First-principles data

crystal, symmetry, functional, result, expt.
TiGeF6, "Cc, #9", DFT (r2SCAN), "electronic permittivity 2.59; lowest optical vibration at Γ 19 cm⁻¹; highest vibration at Γ, with the longitudinal shift 759 cm⁻¹; mean frequency of the polar vibrations 59 cm⁻¹", -
Sm2Gd2Cu2TiO10, P21/c, "HSE06, on the structure from r²SCAN+U", electronic permittivity 4.75, -
calcium magnesium tungsten nitride (CaMg2WN4), "Pmn21, #31", DFT (r2SCAN), "electronic permittivity 4.64; lowest optical vibration at Γ 113 cm⁻¹; highest vibration at Γ, with the longitudinal shift 930 cm⁻¹; mean frequency of the polar vibrations 328 cm⁻¹", -
In5Ta5O4(CN2)F20, "P4mm, #99", hybrid DFT (HSE06), "electronic permittivity 2.68; lowest optical vibration at Γ 9 cm⁻¹; highest vibration at Γ, with the longitudinal shift 2300 cm⁻¹", -
CaScTa2O3N3, R3, hybrid DFT (HSE06), "electronic permittivity 6.22; lowest optical vibration at Γ 126 cm⁻¹; highest vibration at Γ, with the longitudinal shift 983 cm⁻¹", -
Hf2(CN2)F6, "P42/mcm, #132", r²SCANh, "electronic permittivity 2.71; lowest optical vibration at Γ -18 cm⁻¹; highest vibration at Γ, with the longitudinal shift 2358 cm⁻¹", -
CaScB3O7, "Cmm2, #35", DFT (r2SCAN), "electronic permittivity 3.46; lowest optical vibration at Γ 134 cm⁻¹; highest vibration at Γ, with the longitudinal shift 1327 cm⁻¹", -
ZrTi3O8, P2, r²SCANh, "electronic permittivity 5.65; lowest optical vibration at Γ 123 cm⁻¹; highest vibration at Γ, with the longitudinal shift 856 cm⁻¹", -
Ba2InUS6, P21/c, "HSE06, on the structure from r²SCAN", electronic permittivity 6.31, -
Li2LuScCO2, P21/m, DFT (r2SCAN), "electronic permittivity 8.03; lowest optical vibration at Γ 111 cm⁻¹; highest vibration at Γ, with the longitudinal shift 695 cm⁻¹; lowest polar vibration 133 cm⁻¹; static birefringence 3.93", -
Zn(OH)2·H2O, "P31c, #159", DFT (r2SCAN), "electronic permittivity 2.18; lowest optical vibration at Γ 40 cm⁻¹; highest vibration at Γ, with the longitudinal shift 3711 cm⁻¹; mean frequency of the polar vibrations 93 cm⁻¹", -
calcium perrhenate, "P213, #198", DFT (r2SCAN), "electronic permittivity 2.41; lowest optical vibration at Γ 17 cm⁻¹; highest vibration at Γ, with the longitudinal shift 1037 cm⁻¹", -
Sn3GeS4, R3, r²SCANh, "electronic permittivity 8.23; lowest optical vibration at Γ 59 cm⁻¹; highest vibration at Γ, with the longitudinal shift 314 cm⁻¹", -
gallium aluminum oxide (GaAlO3), "Cc, #9", DFT (r2SCAN), "electronic permittivity 2.69; lowest optical vibration at Γ 135 cm⁻¹; highest vibration at Γ, with the longitudinal shift 1067 cm⁻¹", -
copper titanate, "P-1, #2", HSEsol, "electronic permittivity 5.25; lowest optical vibration at Γ 131 cm⁻¹; highest vibration at Γ, with the longitudinal shift 854 cm⁻¹; static birefringence 1.84; lowest polar vibration 135 cm⁻¹", -
LN, "Pna21, #33", hybrid DFT (HSE06), "electronic permittivity 4.49; lowest optical vibration at Γ 74 cm⁻¹; highest vibration at Γ, with the longitudinal shift 925 cm⁻¹", "LiNbO3 (R3c): electronic permittivity 4.5 (single crystal, at 1060 nm, square of refractive index at 1.06 um)"